{"compound": "IrCu3", "space_group": "R-3m", "system": "(11-20) surface, 3.9 Å film", "method": "DFT (PBEsol)", "remark": "doubtful", "density of electronic states g(E) within roughly 0.2 eV on either side of the Fermi level [states/eV per atom]": 0.847}
{"compound": "Rh4Ni", "space_group": "Immm", "method": "hybrid DFT (HSE06)", "density of electronic states g(E) within roughly 0.2 eV on either side of the Fermi level [states/eV per atom]": 0.896}
{"compound": "tetragonal SrZnAsF", "space_group": "P4/nmm", "system": "(1 0 0) face, 6.1 Å thin film", "method": "DFT (r2SCAN)", "calculated bandgap [eV]": 0.82}
{"compound": "hexagonal La2NiCuGe2", "space_group": "P-6m2", "method": "DFT (LDA)", "remark": "doubtful: it includes the strain energy of another functional's geometry", "formation energy per atom [eV atom⁻¹]": -0.62}
{"compound": "tetragonal CrMn2Ni", "space_group": "P4/mmm", "system": "(1 1 0) face, 6.1 Å thin film", "method": "optB88-vdW", "remark": "doubtful", "vacuum work function [eV]": 4.70}
{"compound": "hexagonal Mo2Ru3Ni", "space_group": "P-6m2", "system": "(11-20) face, 6.8 Å thin film", "method": "hybrid DFT (HSE06)", "remark": "doubtful", "vacuum work function [eV]": 4.08}
{"compound": "tetragonal Ba2YAg3Bi4", "space_group": "P-4m2", "system": "neutral Ba-site vacancy, relative to the pure elements, supercell of 30 atoms", "method": "hybrid DFT (HSE06)", "remark": "doubtful: it includes the strain energy of another functional's geometry", "defect formation enthalpy ΔHf [eV]": 2.30}
{"compound": "Ca2YCu4Ge4", "space_group": "C2/m", "system": "Hf substituting for Ca, 1 in 6", "method": "PET-OMat-S (machine-learned potential)", "ΔE_sub [eV]": -0.22}